Simulation summary

When F at the Ru(0001)/TiN(111) coincidence interface with N-terminated TiN (one solute per 1.01 nm² of interface, lattice-matched at 16:13 surface cells with a 13.9° twist, mismatch strain of 0.3% and 0.3% taken up by TiN) is calculated with r2SCAN (remark: not checked against measurements; an idealized interface, with no sites tried inside the TiN), the free-surface segregation energy in ruthenium, solute on the Ru fracture surface, referenced to a bulk substitutional site (negative if bound) is -5.02 eV.

We ran r2SCAN on silver segregated at the Ru(0001)∥Ta-terminated WC-type TaN(0001) coincidence interface (one solute per 1.01 nm² of interface, lattice-matched at 16:13 surface cells with a 13.9° twist, mismatch strain of 2.2% and 2.2% taken up by TaN) (remark: not checked against measurements; an idealized interface, with no sites tried inside the TaN; the host has moments that may be an artifact; the conductor would break within itself first) and found that its free-surface segregation energy in ruthenium, solute on the Ru fracture surface, referenced to a bulk substitutional site (negative if bound) is -1.76 eV.